Calculated properties

## CaMg4In15 (P4/mmm)
DFT-r2SCAN results
formation energy: -0.14 eV/atom

## BaEuAg2 (Pmn21)
DFT-r2SCAN results
formation energy: -0.27 eV/atom

## Ba6SbP2Cl3 (C2/m)
r2SCAN+rVV10 results
formation energy: -1.96 eV/atom

## hexagonal CdRaOTe (P6_3mc, no. 186)
r2SCAN+rVV10 results
formation energy: -1.69 eV/atom

## orthorhombic SnCs2P2 (Ibam, no. 72)
r2SCAN+rVV10 results
formation energy: -0.53 eV/atom

## ErBiO4 (C2/c)
DFT-r2SCAN results
formation energy: -2.24 eV/atom

## orthorhombic Pd2NiRb2S4 (Fmmm, no. 69)
DFT-r2SCAN results
formation energy: -0.87 eV/atom

## monoclinic NaTa2Si2O12P (Cc, no. 9)
DFT-r2SCAN results
formation energy: -2.91 eV/atom

## tetragonal Au2MgSb (P4/mmm, no. 123)
DFT-r2SCAN results
formation energy: -0.24 eV/atom

## monoclinic UTlBr4 (C2/c, no. 15)
r2SCAN+U results
formation energy: -1.49 eV/atom

## orthorhombic FeCu4BiPbS6 (Pmc2_1, no. 26)
DFT-r2SCAN results
formation energy: -0.42 eV/atom

## orthorhombic Au2Cu3Ni (Cmmm, no. 65)
DFT-r2SCAN results
formation energy: 0.01 eV/atom